Calculated properties

Task: estimate the LAK on r2SCAN geometries result for an In atom (neighbours O at 2.11, 2.12, 2.14, 2.19, 2.24 and 2.36 Å; nearest metal Ga at 3.00 Å; 5.23 Å from the defect) at an O vacancy (charge +1; the missing O was bonded to 1 In and 2 Zn; nearest metals Zn at 1.7 Å, In at 2.2 Å, Zn at 2.3 Å, Zn at 3.7 Å and In at 4.0 Å) in a-InGaZnO₄ (low density, 5.24 g/cc) (remark: not checked against measurements; a learned potential made the glass; the isotropic part lacks core polarization; this form is never the stable one in HSE06).
Answer: isotropic part of the ¹¹⁵In hyperfine tensor 96.0 MHz, weakest principal hyperfine coupling to the indium-115 nucleus 91.0 MHz, A_mid(¹¹⁵In) (hyperfine principal value of intermediate magnitude) 92.0 MHz and principal ¹¹⁵In hyperfine coupling constant of greatest magnitude 105 MHz